With binary-encounter-Bethe (BEB) theory on G0W0 levels//ωB97X-D3(BJ), we obtain for gaseous Zn(OH) (name: hydroxozinc) (remark: this method missed its lab check) a σ_max (total electron-impact ionization) of 5.49 Å². With binary-encounter-Bethe (BEB) theory on Hartree-Fock orbitals with an ωB97M-V threshold, we obtain for gaseous ZnMeBr (name: bromo(methyl)zinc) (remark: this method missed its lab check) a σ_max (total electron-impact ionization) of 9.95 Å². Calculations on gaseous GaEt (name: ethylgallium) with binary-encounter-Bethe (BEB) theory on G0W0 levels//ωB97X-D3(BJ) (remark: this method missed its lab check) yield a σ_max (total electron-impact ionization) of 10.0 Å². Calculations on gaseous GaMe2I (name: iododimethylgallium) with binary-encounter-Bethe (BEB) theory on G0W0 levels//ωB97X-D3(BJ) (remark: this method missed its lab check) yield a σ_max (total electron-impact ionization) of 15.2 Å².